With r²SCAN, we obtain for the (211) surface of HoIn3 (Pm-3m) an electron work function of 3.84 eV. With r²SCAN, we obtain for the N3Sc2Ti2 (201) surface (C2/m, no. 12) an electron work function of 3.06 eV. Calculations on the Heusler Co2GaMn (331) surface (Fm-3m, no. 225) with r²SCAN yield an electron work function of 4.42 eV. Calculations on the GdSi3Zn (131) surface (Cmmm, no. 65) with r2SCAN+rVV10 yield an electron work function of 3.95 eV. With r2SCAN+rVV10, we obtain for the CsCl-type CaTl (321) surface (Pm-3m, no. 221) an electron work function of 3.26 eV. Calculations on the (130) surface of Zr3AlN (Cmcm) with r²SCAN yield an electron work function of 3.73 eV. With r2SCAN+rVV10, we obtain for the Bi2OSr3 (130) surface (Cmcm, no. 63) an electron work function of 3.80 eV. With r2SCAN+rVV10, we obtain for the (301) surface of Pd8Ge (I4/mmm) an electron work function of 5.13 eV.